formula, system, theory, remark, initial-state In 1s core-level binding energy shift relative to the In average in the defect-free film [eV], "ΔEB(In 1s, initial state) with respect to the same site in the defect-free cell [eV]"
"indium zinc oxide (amorphous, 2 In per 1 Zn)", "In atom (bonded to 6 O; to 5 O without the defect; 3.36 Å from the defect) at interstitial H (charge +1; as a hydroxyl; nearest metals Zn at 2.4 Å, In at 2.6 Å, In at 2.8 Å, In at 2.8 Å and In at 3.4 Å)", r2SCAN, "not checked against measurements; a learned potential made the glass; includes a lasting rearrangement of the glass; without the cell's charged background, about 0.2 eV higher per unit of positive charge; with the core hole its sign may differ", -0.14, 0.12
"indium gallium oxide (amorphous, 3 In per 1 Ga)", "In atom (bonded to 6 O; 2.82 Å from the defect) at interstitial H (charge +1; as a hydroxyl; nearest metals In at 2.4 Å, In at 2.6 Å, In at 2.6 Å, In at 2.8 Å and In at 2.9 Å)", r2SCAN, "not checked against measurements; a learned potential made the glass; without the cell's charged background, about 0.2 eV higher per unit of positive charge; with the core hole its sign may differ", 0.21, 0.23
amorphous In-Ga-Zn oxide (In:Ga:Zn = 3:2:1), "In atom (with a share of the trapped electrons; neighbours O at 2.11, 2.13, 2.14, 2.16 and 2.46 Å; nearest metal In at 2.96 Å; 2.21 Å from the defect) at an O vacancy with one H 2.0 Å away (charge -1; as H on metal; the missing O was bonded to 3 In and 1 Ga; the metals nearest to the vacant site are Ga at 1.8 Å, In at 1.8 Å, In at 2.2 Å, In at 2.4 Å and Ga at 3.8 Å)", r2SCAN, "not checked against measurements; a learned potential made the glass; it may ionize in a larger cell; metals trap two of the electrons, and in HSE06 such forms are almost never as stable as charge +1; without the cell's charged background, about 0.2 eV higher per unit of positive charge; with the core hole its sign may differ", 0.14, 0.25